Simulation summary

α-cristobalite SiO2(101) with 4.9 single silanols per nm², reaction O-Hf(NEt2)3* + H2S → O-Hf(NEt2)2(SH)* + HNEt2 (co-reactant's ligand exchange; following O-H* + Hf(NEt2)4 → O-Hf(NEt2)3* + HNEt2; the grafted Hf is bonded to one O and one OH of the surface), 1.63 nm² cell by transition-state theory on ωB97M-V//r2SCAN+rVV10 (remark: r2SCAN+rVV10 missed its lab check on barriers; a higher saddle may lie on the way; a lower path may exist) => log10(k/s⁻¹) from the adsorbed state at 300 °C 4.8, log10(k/s⁻¹) from the adsorbed state at 400 °C 6.0
amorphous InGaZnO$_4$ bearing 6.9 OH groups per square nanometer, N atom (in a molecule with no bond to the surface; bonded to 2 C and Si; accepting an H bond from O) of intact adsorbed SiMe3(NMe2), θ = 0.86 nm⁻² by PBEsol ΔSCF on r2SCAN+rVV10 geometries (remark: its lab check passed, but had no case like this; one small patch, and a learned potential made the glass; the surface is metastable, as it has a lower form) => binding energy E$_b$ of the nitrogen 1s level with respect to the vacuum level of the surface without adsorbates (calibrated to one measured line) 403.73 eV
amorphous HfO$_2$ surface bearing 6.7 OH groups per nm², full inhibitor layer of acetic acid (bound by AcOH + OH* → C2H3O2* + H2O), surface cell area 1.19 nm², 6.7 molecules nm⁻² by ωB97M-V//r2SCAN+rVV10 (remark: r2SCAN+rVV10 missed its lab check on layers' densities and losses; one patch of a glass that a learned potential made) => total reaction energy of the layer divided by its number of molecules -0.40 eV, ΔE$_r$ of re-attaching the weakest-held molecule -0.18 eV
4H-SiC (space group P6$_3$mc), Be replacing C, k-type C site, M = 2 μB (q = +2), M = 3 μB (q = +1), metastable structure at q = +2 by DD-r2SCAN (remark: it has rearranged away from the named sites; one charge is never the lowest (negative U)) => (+1/+2) CTL above the VBM 0.92 eV, (+1/+2) CTL below the CBM 2.58 eV
bare Ru(0001), reaction Hf(NMe2)4 → C8H23HfN4* + H* (by C-H scission; Hf(NMe2)4 = tetrakis(dimethylamido)hafnium) at a full inhibitor layer of thiophene (bound by thiophene → C4H4S*; 2.5 per nm²), less one molecule per cell,, 1.57 nm² cell, gas at 10 Pa by transition-state theory on rev-vdW-DF2//r2SCAN+rVV10 (remark: not checked against measurements; assumes that the H is carried off; with estimated vibrations) => log10 of net reaction events per site per second at 150 °C, disregarding competing reactions 3.7, log10 of net reaction events per site per second at 250 °C, disregarding competing reactions 1.9, log10 of net reaction events per site per second at 350 °C, disregarding competing reactions 0.5
Si, Ca interstitial defect, charge +1, spin 1/2, about C3v symmetry, nucleus: Si with 4 Si at 2.34 to 2.50 Å and 1 Ca at 2.83 Å, 2.83 Å from the atom with the most spin, mean of 3 alike by DD-PBE0 on HSE06 geometries (remark: probably depends on the cell's size) => local spin population from Voronoi analysis 0.042 electrons
α-Al$_2$O$_3$, Fe interstitial defect by r2SCAN => d$_{min}$(Fe–O), q = +4 1.86 angstrom, d$_{min}$(Fe–O), q = +3 1.89 angstrom, d$_{min}$(Fe–O), q = +2 1.95 angstrom, d$_{min}$(Fe–O), q = 0 2.11 angstrom, d$_{min}$(Fe–O), q = -2 2.12 angstrom
adsorbate-free Cu (111) facet, surface Cu atom (bonded to 9 Cu, and to Br of the adsorbate; level with the adsorbate-free surface's top heavy atom; one of 4 alike) beside reacted BBr3 (split into BBr2 (on Cu) and Br (on Cu)), θ = 1.14 nm⁻² by r2SCAN+rVV10 (remark: other products may be lower) => minimum Cu–Cu bond length 2.50 angstrom, Cu-Cu bond length (max) 2.58 angstrom, copper–bromine bond distance to the adsorbate 2.54 angstrom